Computed values

Crystal, System, Method, Remark, Result
CoCp(CO)2 adsorbed on α-quartz SiO2(0001) with 9.7 geminal silanols per nm², "not dissociated, surface concentration 0.70E14 cm-2", r²SCAN+rVV10, -, shortest nonbonded distance from adsorbate Co to surface O 3.40 Å; largest change in Co-C bond length on adsorption 0.043 Å; largest change in C-C bond length on adsorption 0.025 Å
gaseous Se(iPr)2, name: diisopropylselenium, ωB97X-D3(BJ), -, zero-point energy 5.166 eV
monoclinic P21/c ZrO2 with 6.25% cation-site Bi doping and 1.56% of O sites vacant for charge compensation, "no applied stress, one SQS realization with cell contents Zr30Bi2O63", r²SCAN+rVV10, not checked against measurements, energy relative to the polar Pca21 phase -16.7 meV per formula unit
bare Cu(111) surface, "reaction Ru(EtCp)2 → C14H17Ru* + H* (by C-H scission; Ru(EtCp)2 = bis(ethylcyclopentadienyl)ruthenium) at a full inhibitor layer of hexafluoroacetylacetone (enol) (bound by Hhfac → C5HO2F6* + ½ H2; 2.7 per nm²), surface cell area 1.48 nm², p = 10 Pa", transition-state theory on optB88-vdW//r²SCAN+rVV10, "not checked against measurements; assumes that the H is carried off; the inhibitors move aside, over an unknown barrier; with estimated vibrations", "log10 of the net rate per site in s⁻¹, ignoring competing reactions (150 °C) -9.4; log10 of the net rate per site in s⁻¹, ignoring competing reactions (250 °C) -7.7; log10 of the net rate per site in s⁻¹, ignoring competing reactions (350 °C) -6.5"
gas-phase dissociative electron attachment e⁻ + Sn(NHMe)(NEtMe) → Sn(NEtMe)⁻ + NHMe, -, PBE0-D3(BJ)//ωB97X-D3(BJ), not checked against measurements, thermochemical threshold energy at 0 K 2.05 eV
clean (001) face of TiSi2 in the C54 structure, "surface Ti atom (bonded to 8 Si, and to O of the adsorbate; 0.1 Å above the adsorbate-free surface's top heavy atom; one of 2 alike) beside reacted MoO2Cl2 (split into ClMoO2 (on Si and Ti) and Cl (on Ti)), adsorption density 0.64 nm⁻²", PBEsol ΔSCF on r²SCAN+rVV10 geometries, "its lab check passed, but had no case like this; the thin slab distorts; the surface is metastable, as it has a lower form; other products may be lower", core-level Ti 2p3/2 binding-energy shift (relative to the substrate's own line) 0.78 eV
transition state in the aqueous cleavage of the Sn-O bond of Sn(OH)2F-OSn(OH)3 (a cluster model of SnO2) by acid hydrolysis with H3O⁺, "3 further explicit waters, etchant at 1 mol/L, hydrolysis; at this point: Sn-O breaks", B3LYP-D4/C-PCM, -, Sn-O distance (bond to the leaving group) 3.292 Å; magnitude of the imaginary frequency 50 cm-1
"amorphous mixed oxide of indium, gallium and zinc in the atomic proportions 5:1:6", "O atom (of a hydroxyl; neighbours Zn at 2.12 Å (which has 4 O), Zn at 2.18 Å (4 O), In at 2.22 Å (5 O); H at 0.972 Å; 0.97 Å from the defect) at interstitial H (charge +1; as a hydroxyl; nearest metals Zn at 2.5 Å, Zn at 2.6 Å, In at 2.7 Å, In at 3.0 Å and Zn at 3.3 Å)", HSE06 on r²SCAN geometries, such values missed their lab check; a learned potential made the glass, quadrupole coupling C_Q of ¹⁷O -5.95 MHz; field-gradient asymmetry η 0.46
single gas-phase pair of neutral O and Hg atoms, "lowest-energy state found, classical scattering from the repulsive branch, as a function of c.m. collision energy", scalar-relativistic PBE0, not checked against measurements, momentum-transfer cross section (at 100 eV) 3.11 Å²; momentum-transfer cross section (at 300 eV) 1.90 Å²; momentum-transfer cross section (at 1000 eV) 0.990 Å²; momentum-transfer cross section (at 3000 eV) 0.480 Å²
amorphous Si3N4 with 4.3 NH2 and 4.3 NH per nm², "reaction [C5H9O2]* + Ru(EtCp)2 → EtCp* + [C5H9O2]Ru(EtCp) (Ru(EtCp)2 = bis(ethylcyclopentadienyl)ruthenium) at a full inhibitor layer of pivalic acid (bound by tBuCOOH + NH2* → C5H9O2* + NH3; 3.4 per nm²), less one molecule per cell,, 1.16 nm² cell, gas at 10 Pa", transition-state theory on ωB97M-V//r²SCAN+rVV10, "not checked against measurements; from a constrained structure, not a true saddle; its edge-sharing tetrahedra may be unusually reactive; one patch of a glass that a learned potential made; the slab has a lower form; with estimated vibrations", log10 of the rate constant of the reaction from the adsorbed state in s⁻¹ (250 °C) -48.5
an isolated pair of neutral Ar and Se atoms, "lowest electronic state found, spin-unrestricted", scalar-relativistic r²SCAN, -, net number of unpaired spins (3 Å apart) 2; net number of unpaired spins (3.25 Å apart) 2
polar Pca2₁ orthorhombic HfO2, fully relaxed cell, DFT-r2SCAN, -, lattice constant a 5.247 Å; lattice constant b 5.030 Å; lattice constant c 5.059 Å
gas-phase reaction Si(OMe)3(O2CH) → Si(OMe)3 + O2CH, -, ωB97M-V//PBE0-D3(BJ), not checked against measurements, bond dissociation enthalpy at 298 K 544.5 kJ/mol; Gibbs energy of reaction at 298 K and 1 bar 491 kJ/mol; Gibbs energy of reaction at 500 K and 1 bar 454 kJ/mol; Gibbs energy of reaction at 700 K and 1 bar 416 kJ/mol
amorphous In-Zn oxide (In:Zn = 1:1), "Zn atom (bonded to 4 O; 3.33 Å from the defect) at interstitial H (charge -1; as H on metal; nearest metals Zn at 1.7 Å, Zn at 1.8 Å, In at 2.2 Å, Zn at 3.3 Å and Zn at 3.3 Å)", DFT-r2SCAN, such values missed their lab check; a learned potential made the glass; usually not the lowest form at this charge; includes a lasting rearrangement of the glass, quadrupole coupling C_Q of ⁶⁷Zn -23.9 MHz; field-gradient asymmetry η 0.49
sublimation Hf2(dmap)2(OiPr)6(s) → Hf2(dmap)2(OiPr)6(g), "molecular crystal, SG P-1, 2 f.u./primitive cell, hypothetical packing from the Zr analog, disordered structure modeled as ordered", r²SCAN-D4//rev-vdW-DF2, the same calculation in rev-vdW-DF2 missed its lab check on differences between like compounds, static sublimation energy (no vibrations) 139.8 kJ/mol; sublimation enthalpy at 298 K (estimated as the static energy minus 2RT) 134.9 kJ/mol; D4 dispersion part of the static sublimation energy 104.2 kJ/mol
gas-phase ion-pair formation e⁻ + Ru(dmbd)(CO) → Ru(CO)⁻ + dmbd⁺ + e⁻, "dmbd: 2,3-dimethylbutadiene", ωB97M-V//ωB97X-D3(BJ), not checked against measurements, thermochemical threshold energy at 0 K 9.98 eV